First-principles data

formula & symmetry & method & remark & result \\
\hline
Ca$_{2}$YCu$_{9}$ & R$\bar{3}$m, #166 & DFT-r2SCAN & - & ε″ (interband, 0.5 eV) 132; ε″ (interband, 0.75 eV) 73; ε″ (interband, 1 eV) 40; ε″ (interband, 1.25 eV) 21; ε″ (interband, 1.5 eV) 13; ε″ (interband, 2 eV) 10 \\
La$_{2}$PtAg & P4/mmm, #123 & DFT-r2SCAN & - & N(E$_{F}$) including spin-orbit coupling 0.99 per eV per atom \\
BiInAl$_{2}$S$_{6}$ & C2/c, #15 & r2SCAN shifted to the HSE06 gap & - & refractive index at 39° from [001] at a wavelength of 589 nm 2.72; refractive index n along [010] at λ = 589 nm 2.80; 589 nm refractive index along an indicatrix axis inclined at 50° to a 2.84 \\
CrTa2Te6 & P-1 & r2SCAN+rVV10 & - & E$_{form}$ -0.39 eV atom⁻¹ \\
Pd$_{2}$Ge & Pnma, #62 & DFT-r2SCAN & metallic, and in good metals electrons carry most of the heat & bulk/shear modulus ratio 4.50; longitudinal sound velocity v$_{L}$ 4.50 km/s; transverse sound velocity 1.86 km/s; mean sound velocity v$_{m}$ 2.11 km/s; Debye temperature 254 K; κ$_{min}$ 0.75 W/(m K) \\
C$_{14}$H$_{12}$F$_{2}$N$_{4}$O$_{4}$ & Cc, #9 & r2SCAN+rVV10 & - & energy above hull (E$_{hull}$) 269 meV per atom; cohesion energy 5.04 eV atom⁻¹; mass density 1.61 g/cm³ \\
NaCaCeF$_{6}$ & P3, #143 & r2SCAN+U & - & volume 13.1 Å³ per atom \\
Ni3AuN & Cmmm & DFT-r2SCAN & - & distance between the nearest nickel and nitrogen atoms 1.87 Å; distance between the nearest nickel and gold atoms 2.68 Å \\
MnO(SO$_{4}$) & P$\bar{1}$, #2 & r2SCAN+U & - & distance between the nearest sulfur and oxygen atoms 1.45 Å; distance between the nearest manganese and oxygen atoms 1.78 Å \\
Mn6GaC & R-3 & DFT-r2SCAN & - & distance between the nearest manganese and carbon atoms 1.98 Å; distance between the nearest manganese and gallium atoms 2.74 Å \\
ScPdGe & Pnma, #62 & DFT-r2SCAN & - & ε″ (interband, 0.5 eV) 37; ε″ (interband, 0.75 eV) 20; ε″ (interband, 1 eV) 23; ε″ (interband, 1.25 eV) 27; ε″ (interband, 1.5 eV) 20; ε″ (interband, 2 eV) 16 \\
MnZn$_{2}$Ga & P4/mmm, #123 & DFT-r2SCAN & - & average net Bader charge per Mn atom 0.43 e; average net Bader charge per Zn atom -0.08 e; average net Bader charge per Ga atom -0.27 e \\